DFT results

Calculations on cubic ZnCu3O4 (space group Pm-3m, No. 221) with r2SCAN+D3(BJ) (remark: doubtful: the cell and its end members may not have kept one structure) yield an excess enthalpy over a mechanical mixture of Fm-3m ZnO and Fm-3m CuO of 0.147 meV atom⁻¹.